DFT (PBE) gives OsPS [P21/c] a net magnetization of 0.00 μ_B/atom.
r2SCAN meta-GGA gives rhombohedral LaUN2 [R-3m] a net magnetization of 0.00 μ_B/atom.
r2SCAN+rVV10 gives beta-B2O3 a net magnetization of 0.00 μ_B/atom.
r2SCANh gives hexagonal KY(CO3)2 [P-6] a net magnetization of 0.00 μ_B/atom.
r2SCAN+rVV10 predicts that MgMn5Te8 [P-3m1] (remark: the magnetic order is undecided) has a net magnetization of 0.34 μ_B/atom.
r2SCAN meta-GGA predicts that cubic Mn2BeGa [Fm-3m] has a net magnetization of 1.69 μ_B/atom.
r2SCAN meta-GGA predicts that V3PN [Cmcm] has a net magnetization of 0.00 μ_B/atom.
DFT (PBE) gives AgBi2F12 [P-1] a net magnetization of 0.00 μ_B/atom.
r2SCAN meta-GGA gives tetragonal CaCrN [P42/mmc] a net magnetization of 0.00 μ_B/atom.
r2SCAN meta-GGA predicts that K4Tc2NCl9 [P4/mmm] has a net magnetization of 0.00 μ_B/atom.
r2SCAN meta-GGA predicts that tetragonal AgAc2O4 [I4/mmm] has a net magnetization of 0.00 μ_B/atom.
r2SCAN meta-GGA gives hexagonal BaMn2H6 [P6/mmm] a net magnetization of 0.00 μ_B/atom.
r2SCAN+rVV10 gives tetragonal Ra2PtUO6 [I4/m] a net magnetization of 0.00 μ_B/atom.
r2SCAN+rVV10 gives tetragonal Ba2Eu2P2O [I4/mmm] (remark: the magnetic order is undecided) a net magnetization of 1.99 μ_B/atom.
r2SCAN meta-GGA gives Na2Cu2SeS [P-6m2] a net magnetization of 0.00 μ_B/atom.
DFT (PBE) predicts that orthorhombic CsRbAu2 [Amm2] has a net magnetization of 0.00 μ_B/atom.